Task: estimate the r²SCAN on r²SCAN+rVV10 geometries result for a surface Si atom (bonded to 3 O, and to N of the adsorbate; 1.4 Å below the adsorbate-free surface's top heavy atom) beside reacted Mo(NMe2)4 (inserted into a surface Si-O bond) on amorphous SiO2 surface with F at an areal density of 4.1 atoms/nm² (coverage = 0.69/nm2) (remark: one small patch, and a learned potential made the glass; the surface is metastable, as it has a lower form; other products may be lower).
Answer: ground-state partial charge on Si from Bader analysis 3.18 e and atoms-in-molecules (AIM) charge on Si with the core vacancy present and its charge counted 3.30 e

Q: What does r²SCAN on r²SCAN+rVV10 geometries give for a surface Si atom (bonded to F and 2 Si, and to C of the adsorbate; 1.4 Å below the adsorbate-free surface's top heavy atom; one of 2 alike) beside reacted C2H4 (inserted into a surface Si-Si bond) on Si(100)-(2×1) with the dangling bond of every dimer atom saturated by one F (coverage = 0.85/nm2) (remark: other products may be lower)?
A: The ground-state partial charge on Si from Bader analysis is 1.56 e and the atoms-in-molecules (AIM) charge on Si with the core vacancy present and its charge counted is 0.43 e.

Q: What does r2SCAN meta-GGA give for As on Si's site next to P on Si's site in 4H-SiC (space group P63mc) (4H polytype, charge 0, on the Si site with 4 C at 1.88 to 1.89 Å and the Si site with 4 C at 1.89 to 1.90 Å)?
A: The Si Bader charge averaged over 2 atoms located 4.0 Å from the center of the defect is 2.71 e, the Si Bader charge averaged over 2 atoms located 4.1 Å from the center of the defect is 2.73 e, the net atomic charge from Bader analysis for one Si atom 4.5 Å from the center of the defect is 2.75 e and the net atomic charge from Bader analysis for one Si atom 5.5 Å from the center of the defect is 2.75 e.

Task: estimate the r²SCAN on r²SCAN+rVV10 geometries result for a surface Si atom (bonded to H and 3 N; 0.2 Å below the adsorbate-free surface's top heavy atom; one of 2 alike) beside reacted Si2H6 (split into SiH2 (on N and Si), H (on Si) and SiH3 (on N and Si)) on bare β-Si3N4(0001) (coverage 0.67 per nm²) (remark: the surface is metastable, as it has a lower form; other products may be lower).
Answer: ground-state partial charge on Si from Bader analysis 2.96 e, atoms-in-molecules (AIM) charge on Si with the core vacancy present and its charge counted 2.68 e and spread of initial-state Si 2p3/2 binding-energy shifts over like sites (maximum minus minimum) 0.31 eV